Q: What does HSE give for NaIrS2 (P63/mmc)?
A: The calculated smallest valence-to-conduction band gap at the same k-point is 2.083 eV.